Computed values

TiPt3In2 (P4/mmm) / MACE-MPA-0 (machine-learned potential) (remark: doubtful: it relaxed to a cell whose proportions differ from the given one's by over 8%) / shear modulus (Hill average) 33.65 GPa / Young's modulus (Hill average) 93.89 GPa / elastic constant C11 174.7 GPa / elastic constant C12 152.8 GPa / elastic constant C13 126.6 GPa / elastic constant C33 182.0 GPa
Si4C3Ge (I-42m), +1.6% uniaxial strain along [001] / PET-OMAD-S (machine-learned potential) / energy relative to the unstrained cell 2.118 meV/atom / uniaxial stress, positive in tension 3.444 GPa
KCsTe (F-43m) / r²SCAN / volume 53.7 Å³ per atom
InMoHf2 (P4/mmm), at 6 GPa / PBEsol+DMFT / calculated band gap 0.00 eV
W2TaNbSi2 (Fmm2), on the lattice of HfTaW2Si2 / HSE (remark: without LO-TO splitting) / top optical phonon 454 cm⁻¹
AlB4N3P2 (R3m), -3% biaxial strain in the (0001) plane, other dimensions held / HSE / calculated band gap 0.66 eV
PbCdAg2S2Se2 (Fmm2), +2.4% shear strain between [100] and [010] / GGA-PBEsol / density of states within about 0.2 eV of the Fermi level 0.224 states/eV per atom / energy relative to the unstrained cell 0.315 meV/atom / shear stress 0.161 GPa
Rb3BAs2 (C2/c), at 4.5 GPa / evGW@r2SCAN / calculated band gap 3.15 eV
AlCoCuTi (F-43m) / HSE (remark: doubtful: a missing or small moment may come from starting with too little spin, or none) / density of states within about 0.2 eV of the Fermi level 0.691 states/eV per atom / mean Fermi velocity 3.282 10⁵ m/s / shear modulus (Hill average) 62.95 GPa / Young's modulus (Hill average) 168.3 GPa / elastic constant C11 214.0 GPa / elastic constant C12 151.6 GPa
TaNb2Mo5 (I4/mmm), -1.5% biaxial strain in the (001) plane / GGA-PBEsol / volume 15.8 Å³ per atom
Cu4RbP3 (R-3m) / HSE / calculated band gap 0.00 eV
silver thiophosphate (Ag3PS4) (Pmn2_1), -1% biaxial strain in the (100) plane / r²SCAN / longest distance from S to its first shell of neighbours 2.069 Å / strain normal to the (100) plane 1.080 %
Sn3Ga2Ba (P6/mmm) / r²SCAN / Drude plasma energy (mean over directions) 6.177 eV / Drude plasma energy (in the basal plane) 4.652 eV / Drude plasma energy (along c) 8.436 eV / resistivity times mean free path, ρλ (mean over directions) 13.76 10⁻¹⁶ Ω m² / resistivity times mean free path, ρλ (in the basal plane) 20.55 10⁻¹⁶ Ω m² / resistivity times mean free path, ρλ (along c) 8.282 10⁻¹⁶ Ω m²
SnCoAg2 (P6_3/mmc), on the lattice of Mg2CoSn / GGA-PBEsol / density of states within about 0.2 eV of the Fermi level 0.880 states/eV per atom / spin polarisation near the Fermi level -34.97 % / largest spin moment on one atom 0.743 μB
ZrZnK2S4 (P2/m) / evGW0@r2SCAN / calculated smallest direct gap 2.419 eV
Hf2S4BrCl3 (P1) / HSE06+D3 / calculated band gap 2.62 eV